Computed values

Bi2TaNbO8 (space group P2/c) by SevenNet-l3i5+D3(BJ) (machine-learned potential) -> K_0 125 GPa
tetragonal Ir8Li3CuGe4 (space group I4/mmm, no. 139) by DFT-PBEsol -> K_0 206 GPa
trigonal Ti3MoGe2 (space group P-3m1, no. 164) by PET-OMat-S (machine-learned potential) -> K_0 154 GPa
monoclinic Ge4Sn2Te3Se3 (space group C2/m, no. 12) by PET-OMat-S (machine-learned potential) -> K_0 28 GPa
tetragonal HfNi4S4 (space group I-42m, no. 121) by DFT-PBEsol -> K_0 118 GPa
monoclinic Ta2Nb9 (space group C2/m, no. 12) by PET-OMAD-S (machine-learned potential) -> K_0 152 GPa
monoclinic Ag2ZnIn2S5 (space group Cm, no. 8) by PET-MAD-S 1.6 (machine-learned potential) -> K_0 58 GPa
tetragonal Pd5AuP (space group P4/mmm, no. 123) by PET-MAD-S 1.6 (machine-learned potential) -> K_0 161 GPa
Ca2IrPdZn (space group Imm2) by PET-OMat-S (machine-learned potential) -> K_0 74 GPa
monoclinic CaVI4 (space group P2/m, no. 10) by r2SCAN+D3(BJ) -> K_0 16 GPa
tetragonal Fe7Pd (space group I4/mmm, no. 139) by DFT-PBEsol -> K_0 177 GPa
orthorhombic LaIrPd (space group Imma, no. 74) by PET-MAD-S 1.6 (machine-learned potential) -> K_0 127 GPa